DFT results

Ga1 Te1 [R3m], (0001) facet
functional: r2SCAN+D4
surface energy γ: 0.11 J/m²

Cl2 Sc2 Si1 [R3̄m]
functional: r2SCAN+D4
mass density: 2.83 g cm⁻³
E_hull (compound itself excluded from the hull): 33 meV atom⁻¹
DOS at EF: 0.25 per eV per atom